* BiAsSe [Pnma]: SevenNet-0 (machine-learned potential) average volume per atom 26.8 Å³ per atom
* BaLaAs [Fmmm]: r2SCAN meta-GGA average volume per atom 33.6 Å³ per atom
* Li8TeSe3O16 [P2]: SCAN average volume per atom 9.9 Å³ per atom
* Bi4SeS3Cl4 [Pm]: rev-vdW-DF2 average volume per atom 26.4 Å³ per atom